Simulation summary

formula; space group; functional; remark; bulk modulus [GPa]
sodium strontium bismuth fluoride Na2SrBiF; P4/mmm, no. 123; DFT-LDA; -; 39
CdZn3Pd3Ba3Si2; Cm, no. 8; GGA-PBEsol; -; 56
MgTiAgIn; P4mm; GGA-PBEsol; -; 81
ordered Zr0.5Ti0.5O2Br2; C2, no. 5; rVV10; -; 19
LaPtNiAl intermetallic; R3m, no. 160; PET-OMat-S (machine-learned potential); -; 86
NaKPH; P3m1, no. 156; MACE-MPA-0 (machine-learned potential); -; 20
In3Zn3Co3ZrHf2; Imm2, no. 44; PET-OMat-S (machine-learned potential); -; 123
cesium potassium telluride CsKTe; P4_2/mmc, no. 131; MACE-MPA-0 (machine-learned potential); -; 12
BaSrPdO2Se; I4/mmm; GGA-PBEsol; -; 72
EuPd2Pt2Ag intermetallic; Imm2, no. 44; GGA-PBEsol; -; 154
Ag2SiSe2Te; Cmc21; PET-OMat-S (machine-learned potential); -; 43
Mn2Pt3; I4/mmm; GGA-PBEsol; not the ground state; 186
MoPtNi2 intermetallic; I4/mmm, no. 139; GGA-PBEsol; -; 270
ordered Cs0.5Rb0.5H; R3m, no. 160; PBEsol+D4; -; 12
Ir4RhAl5; P4/m; GGA-PBEsol; -; 240
palladium nickel aluminum phosphide PdNi4AlP; P4/mmm, no. 123; GGA-PBEsol; -; 206